First-principles data

| formula | system | functional | theoretical Eg^dir [eV] |
|---|---|---|---|
| Sc2 Se3 | sheet, bilayer, parallel stacking, Se over Sc | N12-SX | 2.865 |